Compound	System	Method	Remark	Free energy of adsorption with harmonic vibrational contributions at 200 °C and 10 Pa [eV]	Free energy of adsorption with harmonic vibrational contributions at 300 °C and 10 Pa [eV]	Free energy of adsorption with harmonic vibrational contributions at 400 °C and 10 Pa [eV]
Ru(10-11) with adsorbed cyclo-CH₂CH₂CH₂CH₂CH₂CH₂	-	r2SCAN+rVV10//rev-vdW-DF2	the same calculation in rev-vdW-DF2 missed its lab check on binding energies	0.18	0.41	0.64
Ti(CH3)2Cp2 adsorbed on Si-terminated C49-TiSi2(021) (axes a < c < b)	-	r2SCAN+rVV10//rev-vdW-DF2	the same calculation in rev-vdW-DF2 missed its lab check on binding energies	0.01	0.30	0.58
Si2Cl6 adsorbed on Si-terminated Mo3Si(110)	-	r2SCAN+rVV10//rev-vdW-DF2	the same calculation in rev-vdW-DF2 missed its lab check on binding energies	0.63	0.89	1.15
CH₃CN on Al/Ni-terminated NiAl(110)	-	rev-vdW-DF2	this method missed its lab check on binding energies	0.13	0.38	0.63
MoBr₄(ads) on β-Mo₂N(001) (Mo/N-term.)	-	optB88-vdW//rev-vdW-DF2	the same calculation in rev-vdW-DF2 missed its lab check on binding energies	-4.68	-4.38	-4.08
cyclo[CH2CH2CH2CH2CHCH] adsorbed on Cu(111)	-	rev-vdW-DF2	this method missed its lab check on binding energies	0.57	0.81	1.04
BH2Cl adsorbed on Mo(111)	-	RPBE//rev-vdW-DF2	the same calculation in rev-vdW-DF2 missed its lab check on binding energies; some starts fell apart, so it may be short-lived	-0.63	-0.38	-0.13
WI₃ on the (110) surface of tungsten	-	r2SCAN+rVV10//rev-vdW-DF2	the same calculation in rev-vdW-DF2 missed its lab check on binding energies; a bond is so stretched that an adsorbate may be little more than its pieces; some starts fell apart, so it may be short-lived	-6.20	-5.90	-5.60
MoOI adsorbed on the Si-terminated (112) surface of tetragonal MoSi₂	-	rev-vdW-DF2	this method missed its lab check on binding energies	-4.40	-4.09	-3.79
Al(CH₃)I₂ on Al/Sc-terminated Al₃Sc(111)	-	optB88-vdW//rev-vdW-DF2	the same calculation in rev-vdW-DF2 missed its lab check on binding energies	-0.88	-0.61	-0.35
CH₃CH₂CH₃ adsorbed on the Si-terminated (112) surface of tetragonal WSi₂	-	optB88-vdW//rev-vdW-DF2	the same calculation in rev-vdW-DF2 missed its lab check on binding energies	0.67	0.88	1.08
Ti(N(CH3)2)3Cp adsorbed on Al-terminated Al3Ti(110)	-	optB88-vdW//rev-vdW-DF2	the same calculation in rev-vdW-DF2 missed its lab check on binding energies	0.42	0.74	1.07
cyclic surface species [CH₂CH₂CH₂CH₂CHCH] on the Si termination of Mo₅Si₃(110)	-	optB88-vdW//rev-vdW-DF2	the same calculation in rev-vdW-DF2 missed its lab check on binding energies	-0.08	0.20	0.48
SiCl₂ on the (111) surface of rhodium	-	r2SCAN+rVV10//rev-vdW-DF2	the same calculation in rev-vdW-DF2 missed its lab check on binding energies; the slab's lower magnetic state isn't used	-2.70	-2.44	-2.19
CpH adsorbed on Si-terminated MnP-type RhSi(011) (axes b < a < c)	-	r2SCAN+rVV10//rev-vdW-DF2	the same calculation in rev-vdW-DF2 missed its lab check on binding energies	-0.57	-0.29	0.00
Al(N(CH₃)₂)2(acetylacetonate) adsorbed on CoAl(110) with mixed Al–Co termination	acac: acetylacetonate	optB88-vdW//rev-vdW-DF2	the same calculation in rev-vdW-DF2 missed its lab check on binding energies	-0.80	-0.42	-0.05